Simulation summary

We ran PBEsol on Mg3Zn5S4Se4 (space group Pm) (+1.5% [010] uniaxial strain, lateral dimensions fixed) and found that its average nearest-neighbour interatomic distance is 2.396 Å, its d_min(Se–first shell) is 2.432 Å and its distance from Se to its farthest first-shell neighbor is 2.565 Å.